First-principles data

Formula  Case  Method  Remark  Vertical emission energy for recombination of a conduction band electron with the defect in charge state +2 [eV]  Vertical absorption energy for exciting a valence band electron to the defect at charge +2 [eV]
aluminum nitride  Zn incorporated on the Al sublattice complexed with a missing N atom, net spin 0 μB at charge +2 and 1 μB at charge +1  DFT-r2SCAN  such energies were too low in their lab check  3.00  1.91